{"compound": "pristine W(110)", "system": "reaction CoCp(CO)2 → C7H4CoO2* + H* (by C-H scission; CoCp(CO)2 = dicarbonyl(cyclopentadienyl)cobalt), 1.13 nm² cell", "method": "r2SCAN+rVV10", "remark": "this method missed its lab check on barriers; the adsorbed molecule has a nearly broken bond", "activation barrier (from the adsorbed state) [eV]": 0.90}
{"compound": "the reaction MoO2Cl2(g) + 3/2 N2H4(g) → Mo(s) + 3/2 N2(g) + 2 HCl(g) + 2 H2O(g)", "method": "optB88-vdW//rev-vdW-DF2", "remark": "this method missed its lab check, putting depositions too far uphill", "electronic reaction energy [eV]": 0.34, "reaction free energy with each gas at 1 bar (200 °C) [eV]": -1.95, "reaction free energy with each gas at 1 bar (300 °C) [eV]": -2.35, "reaction free energy with each gas at 1 bar (400 °C) [eV]": -2.76}
{"compound": "wurtzite-type AlN with boron substituted on 4.17% and gadolinium on 4.17% of the cation sites", "system": "stress-free, one quasi-random Al44B2Gd2N48 cell", "method": "DFT (r2SCAN)", "remark": "the same calculation in r2SCAN+rVV10 missed its lab check", "electromechanical coupling kt² [%]": 6.2}
{"compound": "pristine Cu(100)", "system": "reaction HfCl4 → HfCl3* + Cl* at a full inhibitor layer of (dimethylamino)trimethylsilane (bound by SiMe3(NMe2) → SiC5H14N* + ½ H2; 2.0 per nm²), less one molecule per cell,, 1.01 nm² cell, gas at 10 Pa", "method": "transition-state theory on optB88-vdW//r2SCAN+rVV10", "remark": "not checked against measurements; the product can fall back, so it assumes a further step that takes 1 s; with estimated vibrations", "log10 of the net rate per site in s⁻¹, ignoring competing reactions (150 °C)": -2.9, "log10 of the net rate per site in s⁻¹, ignoring competing reactions (250 °C)": -2.2, "log10 of the net rate per site in s⁻¹, ignoring competing reactions (350 °C)": -2.8}
{"compound": "silicon-rich hydrogenated amorphous silicon nitride (SiN:H) with 13% H (modelled as Si52N56H16)", "system": "reaction Si-N + HF → Si-F + H-N of one molecule with one Si-N bond, at one 1.78 Å bond picked for a low transition state, with the attacked Si bonded to 3 N and 1 Si, and the leaving N to 3 Si at angles of 103° and 113° to the bond, in the product", "method": "r2SCAN+rVV10", "remark": "the glass is a bond-switching model; the attacked bond doesn't fully break", "distance from the attacked Si to the leaving N [Å]": 2.15, "distance from the attacked Si to the molecule's F [Å]": 1.65, "distance from the molecule's F to the transferred H [Å]": 2.09, "distance from the leaving N to the transferred H [Å]": 1.03}
{"compound": "R-type MoS2 homobilayer with AbA BcB stacking", "system": "at -1% biaxial strain, sites lettered from the bottom, anions in capitals", "method": "HSE06 on r2SCAN+rVV10 geometries", "remark": "not checked against measurements", "valence band maximum relative to the vacuum above (at Γ) [eV]": -6.057, "share of the valence band maximum on layer 1 from the bottom [%]": 47, "share of the valence band maximum on layer 2 from the bottom [%]": 53, "conduction band minimum relative to the vacuum above (at K) [eV]": -4.072, "share of the conduction band minimum on layer 1 from the bottom [%]": 100, "share of the conduction band minimum on layer 2 from the bottom [%]": 0.00}
{"compound": "gaseous SiH2Cl2", "system": "name: dichlorosilane (DCS)", "method": "binary-encounter-Bethe (BEB) theory on Hartree-Fock orbitals with an ωB97M-V threshold", "remark": "not checked against measurements", "electron-impact ionization rate coefficient (Maxwellian electrons, kT = 2 eV) [m³/s]": 1.2e-16, "electron-impact ionization rate coefficient (Maxwellian electrons, kT = 3 eV) [m³/s]": 1.4e-15, "electron-impact ionization rate coefficient (Maxwellian electrons, kT = 5 eV) [m³/s]": 1.1e-14, "electron-impact ionization rate coefficient (Maxwellian electrons, kT = 10 eV) [m³/s]": 6.4e-14}
{"compound": "aluminum nitride (AlN)", "system": "V_Al–V_N center, charge +1, spin 1/2, about C1 symmetry", "method": "r2SCAN on HSE06 geometries", "net spin on all the Al atoms [electrons]": 0.00, "net spin on all the N atoms [electrons]": 1.00}
{"compound": "amorphous Al2O3 with 7.2×10¹⁴ OH/cm²", "system": "reaction [C5H7O2]* + Ru(tmm)(CO)3 → [C5H7O2]Ru(tmm)(CO)2* + CO (Ru(tmm)(CO)3 = tricarbonyl(trimethylenemethane)ruthenium) at a full inhibitor layer of acetylacetone (enol) (bound by Hacac + OH* → C5H7O2* + H2O; 3.6 per nm²), less one molecule per cell,, 1.11 nm² cell", "method": "optB88-vdW//r2SCAN+rVV10", "remark": "not checked against measurements; one patch of a glass that a learned potential made; the slab has a lower form", "reaction energy (from the separated reactants to the adsorbed products) [eV]": 0.59, "reaction energy (from the separated reactants to the separated products) [eV]": 0.78}
{"compound": "Rh2Si", "space_group": "Pnma", "system": "Rh_Si-V_Si pair", "method": "PBEsol + transition-state theory with r2SCAN vibrations", "remark": "the same calculation in r2SCAN missed its lab check on diffusion in compounds; a lower path may exist", "log10 of the defect's own diffusion coefficient in cm²/s at 300 °C (along c)": -27.1}
{"compound": "amorphous In-Ga-O with In:Ga = 1:1", "system": "Ga atom (bonded to 4 O; 3.60 Å from the defect) at an O vacancy holding two H (charge +2; as one H on metal and a hydroxyl; the missing O was bonded to 2 In and 1 Ga; nearest metals Ga at 1.9 Å, In at 2.3 Å, In at 2.3 Å, Ga at 3.6 Å and In at 3.7 Å)", "method": "LAK on r2SCAN geometries", "remark": "such values missed their lab check; a learned potential made the glass", "quadrupole coupling C_Q of ⁷¹Ga [MHz]": 7.1}
{"compound": "the gas-phase dissociation Ge(O)Me → GeMe + O", "method": "CCSD(T)//ωB97X-D3(BJ)", "remark": "not checked against measurements", "bond dissociation energy at 0 K [eV]": 4.69}